DFT results

According to r2SCAN+U, AgCuF₄ [P1̄] has a maximum local magnetic moment of 0.77 μB, a spontaneous magnetization of 0.00 T and a lowest energy among non-FM spin configurations, referenced to FM of -33.7 meV per magnetic atom.

At the r2SCAN+U level, Ni₂MnF₆ [P4₂/mnm] shows a maximum local magnetic moment of 4.24 μB, a spontaneous magnetization of 0.00 T and a lowest energy among non-FM spin configurations, referenced to FM of -26.1 meV per magnetic atom.

According to r²SCAN, Mn₂FeAg₂ [P4/nmm] has a maximum local magnetic moment of 3.78 μB, a spontaneous magnetization of 0.00 T, an unsigned degree of spin polarisation at EF of 0.00 % and a lowest energy among non-FM spin configurations, referenced to FM of -70 meV per magnetic atom.

At the r2SCAN+U level, Cu₂O(SeO₃) [P2₁3] shows a maximum local magnetic moment of 0.69 μB, a spontaneous magnetization of 0.13 T and a lowest energy among non-FM spin configurations, referenced to FM of -11 meV per magnetic atom. When Cu2O(SeO3) (P213) is measured, the ordered moment is 0.61 μB (for Cu, total ordered moment per Cu, two-sublattice ferrimagnetic model, neutron powder diffraction) and the saturation moment per atom is 0.151 μB (single crystal, 5 K, magnetometry).